r2SCAN meta-GGA run on Co3GeTe4 in I-42m, spins ferromagnetic finished: magnetization M = 0.88 Bohr magnetons per atom
MACE-MPA-0 (machine-learned potential) run on Fe5Co4Mn in P4/mmm finished: elastic tensor component C44 = 140.7 GPa, polycrystalline Poisson's ratio ν (Hill average) = 0.271, aggregate compressional wave velocity VP = 6.148 km/s, speed of sound (shear waves, polycrystal) = 3.444 km/s, Debye characteristic temperature from elastic data = 504.0 K
r2SCAN meta-GGA run on TiGa2 in Cmmm, -1.2% uniaxial strain along [010] finished: atomic volume = 15.3 Å3/atom
r2SCAN meta-GGA run on tetragonal perovskite potassium niobium oxide, +3.6% shear strain between [110] and [001] (remark: doubtful) finished: hole effective mass mh* harmonically averaged over directions = 1.503 m_e
DFT (PBEsol) run on Er3PbB in Pm-3m finished: density = 9.791 g/cm³, average distance from each atom to its closest neighbor = 2.686 angstrom, lattice parameter a = 4.961 angstrom, avg. NN distance at the Er site (2 neighbors) = 2.480 angstrom
r2SCAN+D3(BJ) run on ordered VS0.8Se1.2 in P3m1, -1.2% uniaxial strain along [1-100] finished: atomic volume = 18.4 Å3/atom
r2SCAN meta-GGA run on KInS in Cmcm finished: min. optical phonon freq. at Γ (imag. as negative) = 58.42 cm^-1
TM run on Zr8C4O in P-4m2 finished: N(E) within ~0.4 eV of EF = 0.521 states/eV per atom